Calculated properties

* Hf2N2S(0001) (P-3m1) covered by NbN(100) (Fm-3m): r²SCAN+rVV10 shortest interatomic distance across the interface 2.20 Å, interface dipole -1.10 eV
* PbZrO3(100) (Pbam) covered by LaCu2(10-10) (P6/mmm): r²SCAN+rVV10 shortest interatomic distance across the interface 2.33 Å, interface dipole 0.287 eV
* SrWO4(112) (I4_1/a) covered by Au(111) (Fm-3m): r²SCAN+rVV10 shortest interatomic distance across the interface 2.29 Å, interface dipole 0.315 eV
* SiC(100) (F-43m) covered by BaO(100) (Fm-3m): r²SCAN+rVV10 shortest interatomic distance across the interface 2.82 Å